DFT results

With HSE06, we obtain for a complex of a Be substitutional on B and an Al substitutional on B in h-BN (at the measured lattice, charge +1, spin 1, about C1 symmetry, nucleus: N with 1 B at 1.42 Å, 1 Be at 1.58 Å and 1 Al at 1.79 Å, with the most spin) a net p spin on the atom (in its PAW sphere) of 0.480 electrons.
Calculations on Sr on Hf's site next to Y on Hf's site in HfO2 (Pca21) (charge 0, spin 1/2, about C1 symmetry, nucleus: O with 3 Hf at 2.06 to 2.22 Å and 1 O at 2.33 Å, 2.33 Å from the atom with the most spin) with HSE06 (remark: a lower, rearranged state exists; the electron may be partly the host's own) yield a net p spin on the atom (in its PAW sphere) of 0.199 electrons.
Calculations on a complex of a N substitutional on O and a Hf substitutional on Zr in m-ZrO2 (charge 0, spin 1/2, on the O site with 3 Zr at a mean 2.09 Å, about C1 symmetry, nucleus: O with 3 Zr at 2.17 to 2.27 Å and 1 Hf at 2.24 Å, 2.96 Å from the atom with the most spin) with HSE06 (remark: this charge is never the stable one) yield a net p spin on the atom (in its PAW sphere) of 0.010 electrons.
With HSE06, we obtain for Ag on Hf's site in HfZrO4 (Pc) (polar orthorhombic phase, Hf and Zr in alternate (001) planes, charge -2, spin 1/2, about C1 symmetry, nucleus: O with 1 Hf at 2.06 Å, 1 Zr at 2.06 Å and 1 Ag at 2.10 Å, 2.1 Å from the atom with the most spin) a net p spin on the atom (in its PAW sphere) of 0.111 electrons.
With HSE06, we obtain for a complex of a F substitutional on O and a B substitutional on Si in hafnon (HfSiO4) (charge -1, spin 1/2, about Cs symmetry, nucleus: O with 1 B at 1.44 Å and 2 Hf at 2.13 to 2.24 Å, 1.44 Å from the atom with the most spin) (remark: this charge is never the stable one) a net p spin on the atom (in its PAW sphere) of 0.020 electrons.
With HSE06, we obtain for a complex of an Al substitutional on Sn and an Al substitutional on Sn in cassiterite (SnO2) (charge 0, spin 1, about C1 symmetry, nucleus: O with 1 Al at 2.11 Å and 2 Sn at 2.23 to 2.26 Å, 2.78 Å from the atom with the most spin) a net p spin on the atom (in its PAW sphere) of 0.719 electrons.
With HSE06, we obtain for a complex of a native O interstitial and a Ge substitutional on Al in alpha-Al2O3 (charge 0, spin 1/2, about C1 symmetry, nucleus: O with 1 Ge at 1.84 Å, 1 O at 1.85 Å and 2 Al at 1.90 to 2.02 Å, part of the defect, 1.85 Å from the atom with the most spin) (remark: this charge is never the stable one) a net p spin on the atom (in its PAW sphere) of 0.383 electrons.
With HSE06, we obtain for a complex of a S substitutional on O and a C substitutional on O in β-Ga2O3 (charge +1, spin 1/2, on the O site with 3 Ga at a mean 1.91 Å and the O site with 3 Ga at a mean 1.91 Å, about C1 symmetry, nucleus: O with 3 Ga at 1.84 to 1.92 Å, 2.9 Å from the atom with the most spin) (remark: this charge is never the stable one) a net p spin on the atom (in its PAW sphere) of 0.023 electrons.